DFT results

Calculations on Ca on Ga's site next to interstitial H in wurtzite GaN [P63mc] (charge +1, spin 1/2, about C1 symmetry, nucleus: N with 3 Ga at 1.96 to 1.98 Å and 1 Ca at 2.28 Å, with the most spin) with PBEsol on HSE06 geometries yield an isotropic part of the nitrogen-14 hyperfine tensor of 10.6 MHz, a nitrogen-14 anisotropic hyperfine parameter (A∥ − a)/2 of 15.4 MHz, a CQ(¹⁴N) of 0.29 MHz and a ∫(ρ↑ − ρ↓) dV over the atom's Voronoi cell of 0.336 electrons.

Calculations on interstitial N next to interstitial N in wurtzite AlN [P63mc] (charge +1, spin 1/2, about C1 symmetry, nucleus: N with 1 N at 1.39 Å and 3 Al at 1.88 to 1.97 Å, 2.38 Å from the atom with the most spin) with HSE06 yield an isotropic part of the nitrogen-14 hyperfine tensor of 3.87 MHz, a nitrogen-14 anisotropic hyperfine parameter (A∥ − a)/2 of 3.45 MHz, a CQ(¹⁴N) of 5.24 MHz, an EFG asymmetry parameter η of 0.02, a ∫(ρ↑ − ρ↓) dV over the atom's Voronoi cell of 0.054 electrons and a s-orbital spin population in the atom's PAW sphere of 0.002 electrons.

With DD-PBE0 on HSE06 geometries, we obtain for a magnesium substitutional on boron adjacent to an interstitial hydrogen atom (Mg(B)–Hᵢ) in BN [F4̄3m, no. 216] (charge -1, spin 1/2, about C3v symmetry, nucleus: N with 4 B at 1.56 to 1.59 Å, 3.14 Å from the atom with the most spin, mean of 3 alike) (remark: this charge is never the stable one) an isotropic part of the nitrogen-14 hyperfine tensor of 6.70 MHz, a nitrogen-14 anisotropic hyperfine parameter (A∥ − a)/2 of 0.21 MHz and a ∫(ρ↑ − ρ↓) dV over the atom's Voronoi cell of 0.003 electrons.

With PBEsol on HSE06 geometries, we obtain for a niobium substitutional on silicon (Nb(Si)) in β-Si₃N₄ [P6₃/m, no. 176] (charge 0, spin 1/2, about Cs symmetry, nucleus: N with 2 Si at 1.69 to 1.70 Å and 1 Nb at 1.95 Å, 1.95 Å from the atom with the most spin) an isotropic part of the nitrogen-14 hyperfine tensor of -3.95 MHz, a nitrogen-14 anisotropic hyperfine parameter (A∥ − a)/2 of 1.23 MHz, a CQ(¹⁴N) of 0.89 MHz and a ∫(ρ↑ − ρ↓) dV over the atom's Voronoi cell of 0.032 electrons.

Calculations on a manganese substitutional on silicon (Mn(Si)) in Si₂N₂O [Cmc2₁, no. 36] (charge +1, spin 1, about C1 symmetry, nucleus: N with 1 Mn at 1.76 Å and 2 Si at 1.76 Å, 1.76 Å from the atom with the most spin, the lower in isotropic coupling's size of 2 such) with HSE06 yield an isotropic part of the nitrogen-14 hyperfine tensor of -3.62 MHz, a nitrogen-14 anisotropic hyperfine parameter (A∥ − a)/2 of -2.43 MHz, a ∫(ρ↑ − ρ↓) dV over the atom's Voronoi cell of 0.029 electrons, a s-orbital spin population in the atom's PAW sphere of -0.003 electrons and an integrated p spin density inside the atomic PAW sphere of 0.007 electrons.

With DD-PBE0 on HSE06 geometries, we obtain for Al on Zr's site next to N on O's site in monoclinic ZrO2 [P21/c] (charge +1, spin 1/2, on the O site with 3 Zr at a mean 2.09 Å, about C1 symmetry, nucleus: N with 1 O at 1.39 Å, 1 Al at 1.93 Å and 1 Zr at 2.24 Å, part of the defect and with the most spin) (remark: this charge is never the stable one) an isotropic part of the nitrogen-14 hyperfine tensor of 29.7 MHz, a nitrogen-14 anisotropic hyperfine parameter (A∥ − a)/2 of 40.9 MHz, a CQ(¹⁴N) of -6.45 MHz and a ∫(ρ↑ − ρ↓) dV over the atom's Voronoi cell of 0.784 electrons.

With PBEsol on HSE06 geometries, we obtain for a gallium substitutional on magnesium adjacent to a nitrogen substitutional on oxygen (Ga(Mg)–N(O)) in rock-salt MgO (charge -1, spin 1/2, about C4v symmetry, nucleus: N with 1 Ga at 1.90 Å and 5 Mg at 2.08 to 2.10 Å, part of the defect, 1.9 Å from the atom with the most spin) (remark: this charge is never the stable one) an isotropic part of the nitrogen-14 hyperfine tensor of 27.2 MHz, a nitrogen-14 anisotropic hyperfine parameter (A∥ − a)/2 of 3.05 MHz, a CQ(¹⁴N) of 1.59 MHz and a ∫(ρ↑ − ρ↓) dV over the atom's Voronoi cell of 0.062 electrons.